Calculated properties

When a (0001)-oriented surface of Re2Cr (P-3m1) (6.6 Å thick film) is calculated with DFT-PBE (remark: doubtful), the surface energy is 2.2 J/m².

When a 2D sheet of boron nitride (BN) (P-6m2) (2 ML) is calculated with DFT-HSE06 (remark: doubtful), the electron affinity is 0.9 eV. Experimentally, BN (cubic, F-43m) has an electron affinity of -0.3 eV.